Relaxed structures from a DFT study of the aqueous cleavage of the Si-O bond of Si(CH3)(OH)2-OSi(OH)3 (a cluster model of a low-k organosilicate) by two HF; 3 further explicit waters, its parts already together

They can include metastable forms and fragments. Learned potentials proposed many of the starting structures.

The reactants' complex (1 C, 2 F, 16 H, 9 O and 2 Si atoms, singlet), relaxed in B3LYP-D4 in a continuum of water:
30
pbc="F F F"
C 2.659 1.888 1.243
Si 1.48 0.521 0.905
O 1.733 -0.705 1.954
O 1.661 -0.122 -0.623
O -0.064 1.069 1.017
Si -1.585 1.206 0.465
O -1.659 0.81 -1.123
O -2.609 0.257 1.297
O -2.1 2.754 0.587
F 0.221 -2.865 1.5
F -1.971 -2.254 1.989
O 0.513 -2.455 -0.947
O -1.768 -1.822 -1.86
O 0.557 1.424 -2.576
H 2.493 2.304 2.249
H 3.7 1.535 1.179
H 2.523 2.699 0.509
H 1.193 -1.528 1.868
H 1.371 0.441 -1.384
H -0.919 1.102 -1.712
H -2.352 -0.663 1.534
H -2.126 3.174 1.46
H -0.999 -2.535 1.781
H -2.488 -2.283 -1.402
H 1.008 -1.571 -0.906
H -0.432 -2.239 -1.327
H 0.384 -2.722 0.032
H -1.847 -0.872 -1.596
H 0.59 1.097 -3.49
H 0.829 2.355 -2.624

The products' complex (1 C, 2 F, 16 H, 9 O and 2 Si atoms, singlet), relaxed in B3LYP-D4 in a continuum of water:
30
pbc="F F F"
C -2.928 -0.69 -1.839
Si -2.687 0.299 -0.312
O -1.753 -0.534 0.747
O -2.131 1.816 -0.543
O 0.543 1.975 0.024
Si 1.565 1.255 -1.031
O 0.92 0.006 -1.84
O 1.926 2.446 -2.084
O 2.885 0.661 -0.236
F -4.146 0.521 0.369
F 1.741 -0.949 3.257
O 2.441 -1.718 1.114
O -0.076 0.812 2.359
O 0.194 -2.124 -0.33
H -3.317 -1.692 -1.597
H -3.642 -0.193 -2.515
H -1.971 -0.807 -2.369
H -1.21 -0.045 1.422
H -1.167 1.983 -0.406
H 0.677 -0.826 -1.359
H 2.428 2.235 -2.885
H 3.404 1.263 0.322
H -0.117 -2.958 -0.714
H 0.582 0.21 2.782
H 2.062 -1.307 2.315
H 1.624 -2.001 0.626
H 2.735 -0.909 0.631
H 0.424 1.586 0.932
H -0.417 1.384 3.064
H -0.589 -1.697 0.096

An intermediate (1 C, 2 F, 16 H, 9 O and 2 Si atoms, singlet), relaxed in B3LYP-D4 in a continuum of water:
30
pbc="F F F"
C -2.576 1.109 0.632
Si -2.077 -0.248 -0.553
O -1.575 -1.769 0.049
O -2.105 0.012 -2.224
O -0.332 0.245 -0.511
Si 0.878 0.447 -1.565
O 1.808 -0.922 -1.385
O 0.334 0.602 -3.097
O 1.795 1.762 -1.268
F -3.703 -0.907 -0.65
F 1.359 -1.703 2.529
O 0.781 -2.622 0.341
O 0.611 0.486 1.943
O 2.721 1.975 1.343
H -3.662 1.273 0.657
H -2.253 0.842 1.653
H -2.076 2.056 0.377
H -2.297 -2.407 0.153
H -2.943 -0.233 -2.642
H 2.67 -0.993 -1.822
H -0.632 0.397 -3.119
H 2.211 1.857 -0.381
H 3.58 1.572 1.554
H 0.96 -0.501 2.243
H 1.066 -2.287 1.288
H -0.207 -2.317 0.224
H 1.291 -2.068 -0.324
H 0.196 0.395 1.023
H 1.415 1.075 1.828
H 2.762 2.875 1.705
